Crystal & Symmetry & Case & Theory & Remark & Result \\
\hline
Mg3ZnTe4 & P-43m & - & r2SCAN meta-GGA & without LO-TO splitting & top zone-centre optical mode 275 cm-1 \\
HgMg5S4Te2 & R3 & - & HSE06 hybrid DFT & - & calculated band gap 2.2 eV \\
YCuMnGe2 & I-4m2 & +1.5% uniaxial strain along [110] & DFT (PBEsol) & - & electronic DOS in a window of about ±0.2 eV centered on the Fermi energy 0.522 states/eV per atom; near-EF spin polarization -26.64 %; largest single-site spin moment (m_max) 2.907 μB; strain energy 1.407 meV/atom; uniaxial stress (tension positive) 1.822 GPa \\
La7In & Fm-3m & +4.5% uniaxial strain along [110], other dimensions held & r2SCAN meta-GGA & - & electronic DOS in a window of about ±0.2 eV centered on the Fermi energy 1.425 states/eV per atom; strain energy 10.46 meV/atom; uniaxial stress (tension positive) 2.061 GPa \\
Rb2AsCl5 & I4mm & - & DFT (PBEsol) & without LO-TO splitting & top zone-centre optical mode 374 cm-1 \\
CaReF6 & R-3 & (11-20) in-plane biaxial strain of -1% & HSE06 hybrid DFT & - & largest single-site spin moment (m_max) 1.805 μB; strain energy 0.423 meV/atom; average in-plane stress (tensile positive) -0.566 GPa \\
MgRh2O6 & P-31m & - & MACE-MPA-0 (machine-learned potential) & - & G_VRH 57.93 GPa; Young's modulus E in the Hill approximation 148.5 GPa; elastic tensor component C11 240.4 GPa; elastic tensor component C12 86.58 GPa; elastic tensor component C13 75.82 GPa; elastic tensor component C33 123.5 GPa \\
Pt2AlGaGe2 & P-4m2 & - & HSE06 hybrid DFT & - & average volume per atom 18 A^3/atom \\
Cs2SI4 & I4/mmm & - & HSE06 hybrid DFT & - & lowest optical-branch frequency at the BZ center (negative for an imaginary mode) 18.43 cm-1 \\
VHf2MoC4 & Pmmm & - & DFT (PBEsol) & - & B0 282 GPa \\
Na2In3Cl5 & C2/m & - & BLYP & doubtful & me* 0.53 m_e \\
VWMo2Si8 & P4/mmm & - & MS0 & - & formation energy -0.2 eV per atom \\
Mg2Hg2S3Se & R3m & (11-20) in-plane biaxial strain of -3% & MACE-MPA-0 (machine-learned potential) & - & average volume per atom 25 A^3/atom \\
Hf3W3Ge2Si & P-62m & - & HSE06 hybrid DFT & - & average volume per atom 17 A^3/atom \\
NiAs2 & Pnnm & fixed NiP2 cell & r2SCAN meta-GGA & - & total EPC strength λ 0.185; average distance an electron travels between collisions at 300 K 17.39 nm \\
OsIr7 & Fm-3m & - & HSE06 hybrid DFT & - & calculated band gap 0.0 eV \\
Mo6As5P & P-62m & - & MACE-MPA-0 (machine-learned potential) & - & lowest optical-branch frequency at the BZ center (negative for an imaginary mode) 110.2 cm-1 \\
SrZn2F6 & C2/m & (001) in-plane biaxial strain of -1.2% & DFT (PBEsol) & without LO-TO splitting & top zone-centre optical mode 458 cm-1 \\
TaW3Mo4 & Pmmm & - & PET-OMat-S (machine-learned potential) & - & B0 263 GPa \\
Cs2CaTeS & Ima2 & - & HSE06 hybrid DFT & - & highest Γ-point phonon frequency of the simulation cell 285.4 cm-1 \\
Zn2Mg2SeTe3 & R3m & fixed Cd2Mg2SeTe3 cell & r2SCAN meta-GGA & - & average nearest-neighbour interatomic distance 2.709 Å; Zn-site bond length averaged over the 4 nearest neighbours 2.728 Å \\
Ta2ZrWC2 & P3m1 & fixed Ta2NbWC2 cell & DFT (PBEsol) & - & phonon-limited in-plane resistivity ρab at 300 K 42.49 μΩ·cm; phonon-limited resistivity along the c axis at 300 K 69.58 μΩ·cm; total EPC strength λ 0.304; average distance an electron travels between collisions at 300 K 7.130 nm \\
Th4N4Cl3F & Cm & - & r2SCAN+SOC & - & direction-averaged hole mass mh (harmonic mean) 1.042 m_e \\
LiN3 & C2/m & - & r2SCAN meta-GGA & - & calculated band gap 4.1 eV \\